At the DFT-PBEsol level, Sc2InAl2N5 [R-3m] shows a me* of 0.40 m_0.
According to WC, CsRbZnS [F-43m] has a me* of 0.30 m_0.
At the DFT-r2SCAN level, SnSi5N8 [Pm] shows a me* of 0.52 m_0.
According to DFT-PBEsol, Au2CdZn3AlGaS8 [P1] has a me* of 0.15 m_0.
At the MS-B86bl level, Hf2TiS3Se3 [R3] shows a me* of 0.61 m_0.
According to DFT-r2SCAN, Ca4CdTe5 [I4/mmm] (remark: doubtful) has a me* of 1.39 m_0.
At the DFT-PBEsol level, MgCd3Sn2O8 [R-3m] shows a me* of 0.17 m_0.
At the DFT (LDA) level, SnGe5N8 [F-43m] shows a me* of 0.32 m_0.
According to DFT (LDA), Sn4TeSeS6 [R3m] (remark: doubtful: the gap is so narrow that the bands may be inverted) has a me* of 0.42 m_0.
At the DFT-PBEsol level, Mg2HgZn5S8 [P3m1] shows a me* of 0.19 m_0.
At the DFT-PBEsol level, Ca2ZnO3 [Cmc21] shows a me* of 0.41 m_0.
At the DFT (LDA) level, LaSH [P-6m2] shows a me* of 0.36 m_0.
At the DFT-r2SCAN level, Cs2ThAu2Te4 [C2/m] shows a me* of 0.52 m_0.
At the DFT-PBEsol level, RbCu3Se2 [P-3m1] shows a me* of 0.43 m_0.
At the WC level, KAlS2 [C2] shows a me* of 0.37 m_0.
At the optPBE-vdW level, W2S3Te [Pm] shows a me* of 0.59 m_0.
At the DFT (LDA) level, CdAl4As4Se [R3m] (remark: doubtful) shows a me* of 0.34 m_0.
At the vdW-DF3-opt1 level, AlInO2Cl2 [Pmm2] shows a me* of 0.39 m_0.
At the r2SCAN+D3(BJ)-ATM level, BaPtAs2O8 [C2/m] (remark: doubtful) shows a me* of 1.45 m_0.
According to DFT-r2SCAN, LaTeO [I4/mmm] has a me* of 0.43 m_0.
At the DFT (LDA) level, NaLiCa2AsP [Pmm2] (1 + 1 superlattice) (remark: doubtful) shows a me* of 0.52 m_0.
According to AK13, CaBeSe2 [I-42d] has a me* of 1.29 m_0.
According to PBEsol+SOC, KAg3HfSe4 [P-43m] has a me* of 0.25 m_0.
According to DFT-PBEsol, RbKSc2S4 [P-6m2] has a me* of 0.65 m_0.